Q: What does r2SCAN on HSE06 geometries give for Zn replacing Al adjacent to Li replacing Al in 2H-AlN (charge 0, spin 3/2, about Cs symmetry, nucleus: Al with 4 N at 1.86 to 1.89 Å, 3.82 Å from the atom with the most spin, mean of 2 alike)?
A: The ²⁷Al C_Q is 2.30 MHz and the site spin magnetisation (Voronoi-cell integration) is -0.002 electrons.